DFT results

At the rev-vdW-DF2 level, RuO(MeCp) adsorbed on Ru(0001) shows a shortest bond from adsorbate Ru to surface Ru of 2.54 Å, a d(O_ads–Ru_surf), shortest of 2.04 Å, a longest Ru-C bond length in the adsorbate of 2.24 Å, a longest C-C bond length in the adsorbate of 1.49 Å and a Ru-O bond length of the adsorbed species of 2.08 Å.